DFT results

With SevenNet-l3i5 (machine-learned potential), we obtain for Au2NiPd3Zn2 (Fmmm) a ΔHf of -0.30 eV/atom.
Calculations on Al6CoIr5Ta4 (I-42m) with PET-OMat-S (machine-learned potential) yield a ΔHf of -0.47 eV/atom.
Calculations on SSeZn2 (Pmc21) with DFT (r2SCAN) yield a ΔHf of -0.90 eV/atom.
With DFT (LDA), we obtain for BaCaO12Pb2Sn4 (P4/mmm) (remark: doubtful: it includes the strain energy of another functional's geometry) a ΔHf of -2.14 eV/atom.
With PET-MAD-S 1.6 (machine-learned potential), we obtain for La3In2Ge (P-3m1) a ΔHf of -0.68 eV/atom.
Calculations on GaRhZn2 (P63/mmc) with PET-MAD-S 1.6 (machine-learned potential) yield a ΔHf of -0.40 eV/atom.
With AM05, we obtain for K2LiSb (Cmcm) (remark: doubtful: it includes the strain energy of another functional's geometry) a ΔHf of -0.44 eV/atom.
With hybrid DFT (HSE06), we obtain for Ba2GaMg2 (C2/c) (remark: doubtful: it includes the strain energy of another functional's geometry) a ΔHf of -0.20 eV/atom.